When Cl adatom on the Mo(110) surface with an initial B areal density of 23.2 nm⁻² (1.12 nm² cell) is calculated with rev-vdW-DF2, the net QTAIM charge on the adsorbate is -0.60 e, the work-function difference between the surface with and without the adsorbate is -0.01 eV and the ω_max of the adsorbate (harmonic) is 370 cm^-1.

When SiCl2 adsorbed on bare monoclinic HfO2(-111) (coverage 0.76 per nm², intact) is calculated with r2SCAN+rVV10 (remark: a bond of the surface opens), the net atoms-in-molecules (Bader) charge on the adsorbate is 1.62 e and the vacuum level shift ΔE_vac due to adsorption is 0.29 eV.

We ran r2SCAN+rVV10 on W(NtBu)2(NMe2)2 adsorbed on Ru(0001), with a full layer of H in fcc hollows (coverage 0.63 per nm², intact) and found that its net atoms-in-molecules (Bader) charge on the adsorbate is 0.08 e and its ΔΦ_ads is -0.58 eV.

When CF3 adsorbed on Si(100)-(2×1), with one H on each dimer atom (coverage 0.85 per nm², intact) is calculated with r2SCAN+rVV10 (remark: at best metastable, as a reacted form is lower in r2SCAN+rVV10; a bond of the surface opens; some Bader basins are ill defined), the net atoms-in-molecules (Bader) charge on the adsorbate is -0.79 e.

When Si(CH3)2(OC(CH3)(CHC(CH3)(O))) adsorbed on the Ir(111) surface is calculated with rev-vdW-DF2, the net QTAIM charge on the adsorbate is 0.27 e, the Δφ on adsorption at 1.61 nm² per adsorbate is -0.89 eV and the ω_max of the adsorbate (harmonic) is 3062 cm^-1.

When RhCl(CO)2(ads) on O-precovered Rh(111) with an O areal density of 9.9 × 10^14 cm⁻² (1.01 nm² cell) is calculated with rev-vdW-DF2 (remark: the layer rearranges into a higher form than its reference, and a lower one may exist; the search may have missed a lower arrangement of the layer), the net QTAIM charge on the adsorbate is 0.28 e, the work-function difference between the surface with and without the adsorbate is -0.68 eV and the ω_max of the adsorbate (harmonic) is 2079 cm^-1.

When SiH2N(C(CH3)(NCH(CH3)2))(CH(CH3)2) on the Co/Si-terminated CoSi2(110) surface is calculated with rev-vdW-DF2, the net QTAIM charge on the adsorbate is -0.17 e, the Δφ on adsorption at 1.62 nm² per adsorbate is -1.18 eV and the ω_max of the adsorbate (harmonic) is 3082 cm^-1.

When CO2 on an a-SiO2 surface with an OH density of 4.1 nm⁻² (coverage 0.69 per nm², intact) is calculated with r2SCAN+rVV10 (remark: one small patch, and a learned potential made the glass; the surface is metastable, as it has a lower form; at best metastable, as a reacted form is lower in r2SCAN+rVV10), the net atoms-in-molecules (Bader) charge on the adsorbate is 0.00 e and the vacuum level shift ΔE_vac due to adsorption is 0.02 eV.

We ran r2SCAN+rVV10 on MgCp2 adsorbed on TiN(111), with a full layer of O in the places of the next N, and H on one O in three (coverage 1.08 per nm², intact) (remark: an idealized termination) and found that its net atoms-in-molecules (Bader) charge on the adsorbate is 0.02 e and its ΔΦ_ads is 0.13 eV.

When HfCl4 adsorbed on Ge(111), with one Cl on each top Ge atom (coverage 0.80 per nm², intact) is calculated with r2SCAN+rVV10, the net atoms-in-molecules (Bader) charge on the adsorbate is 0.01 e and the vacuum level shift ΔE_vac due to adsorption is 0.03 eV.

When Al(CH3)2 on Co(0001) is calculated with rev-vdW-DF2, the net QTAIM charge on the adsorbate is 0.64 e, the Δφ on adsorption at 0.85 nm² per adsorbate is -0.50 eV and the ω_max of the adsorbate (harmonic) is 3024 cm^-1.

When CHCHCHCHCHCHCC adsorbed on Cu(111) is calculated with rev-vdW-DF2, the net QTAIM charge on the adsorbate is -1.14 e, the Δφ on adsorption at 0.9 nm² per adsorbate is -0.88 eV and the ω_max of the adsorbate (harmonic) is 3076 cm^-1.

We ran rev-vdW-DF2 on BH2 on Ni(111) and found that its net QTAIM charge on the adsorbate is -0.08 e, its Δφ on adsorption at 0.85 nm² per adsorbate is -0.02 eV and its ω_max of the adsorbate (harmonic) is 2525 cm^-1.

We ran rev-vdW-DF2 on cyclo[C(CH2CH3)CH2CH2CH2CH2]* on Si-terminated NiSi2(111) and found that its net QTAIM charge on the adsorbate is -0.58 e, its Δφ on adsorption at 1.15 nm² per adsorbate is -0.40 eV and its ω_max of the adsorbate (harmonic) is 3010 cm^-1.

We ran rev-vdW-DF2 on CH2C(CH2)N/θ-CuAl2(001) (Al-terminated) (remark: the surface itself rearranges) and found that its net QTAIM charge on the adsorbate is -2.35 e, its Δφ on adsorption at 1.46 nm² per adsorbate is -0.13 eV and its ω_max of the adsorbate (harmonic) is 3064 cm^-1.

When surface-bound Mo(NH2)(PF3)2 on (001)-oriented, Mo/N-terminated beta-phase Mo2N is calculated with rev-vdW-DF2 (remark: some starts fell apart, so it may be short-lived), the net QTAIM charge on the adsorbate is -0.75 e, the Δφ on adsorption at 1.62 nm² per adsorbate is 0.12 eV and the ω_max of the adsorbate (harmonic) is 3427 cm^-1.

When C2H5(ads) on Si-terminated WSi2(112), tetragonal phase is calculated with rev-vdW-DF2, the net QTAIM charge on the adsorbate is -0.61 e, the Δφ on adsorption at 1.24 nm² per adsorbate is -0.22 eV and the ω_max of the adsorbate (harmonic) is 2997 cm^-1.

We ran rev-vdW-DF2 on Ti(N(CH3)2) adsorbed on Si-terminated C49-TiSi2(021) (axes a < c < b) and found that its net QTAIM charge on the adsorbate is 0.89 e, its Δφ on adsorption at 1.36 nm² per adsorbate is -0.56 eV and its ω_max of the adsorbate (harmonic) is 2984 cm^-1.

We ran r2SCAN+rVV10 on Si(nPr)Cl3 adsorbed on W(110), with half a layer of O in threefold hollows (2×1) (coverage 0.88 per nm², intact) (remark: at best metastable, as a reacted form is lower in r2SCAN+rVV10) and found that its net atoms-in-molecules (Bader) charge on the adsorbate is 0.00 e and its ΔΦ_ads is -0.34 eV.

We ran r2SCAN+rVV10 on clean NiAl(110) with adsorbed CO (coverage 1.08 per nm², intact) and found that its net atoms-in-molecules (Bader) charge on the adsorbate is -0.26 e and its ΔΦ_ads is 0.08 eV.

We ran r2SCAN+rVV10 on clean GaN(10-10) with adsorbed CF4 (coverage 1.01 per nm², intact) and found that its net atoms-in-molecules (Bader) charge on the adsorbate is -0.03 e and its vacuum level shift ΔE_vac due to adsorption is -0.23 eV.

We ran r2SCAN+rVV10 on MoO2Cl2 on fluorinated rutile SnO2(110) (4.7 terminal F and 4.7 bridging F per nm²) (coverage 0.78 per nm², intact) (remark: at best metastable, as a reacted form is lower in r2SCAN+rVV10) and found that its net atoms-in-molecules (Bader) charge on the adsorbate is 0.10 e and its vacuum level shift ΔE_vac due to adsorption is -0.34 eV.

We ran r2SCAN+rVV10 on EtI adsorbed on bare α-MoO3(010) (coverage 0.77 per nm², intact) and found that its net atoms-in-molecules (Bader) charge on the adsorbate is 0.10 e and its vacuum level shift ΔE_vac due to adsorption is -0.35 eV.

We ran rev-vdW-DF2 on atomic O adsorbed on Si-terminated Mo3Si(110) and found that its net QTAIM charge on the adsorbate is -1.35 e, its Δφ on adsorption at 1.35 nm² per adsorbate is 0.10 eV and its ω_max of the adsorbate (harmonic) is 597 cm^-1.